At the r²SCAN level, Ba2SrAg intermetallic [P4mm] shows an electronic density of states near the Fermi level (within about 0.2 eV) of 0.990 states/eV per atom, a mean Fermi velocity ⟨v_F⟩ of 3.193 10⁵ m/s, a ħω_p (directional average) of 2.607 eV, a Drude ħω_p (ab-plane component) of 2.463 eV, an intraband plasma frequency ω_p (E ∥ c) of 2.875 eV and a direction-averaged ρλ of 26.45 10⁻¹⁶ Ω m².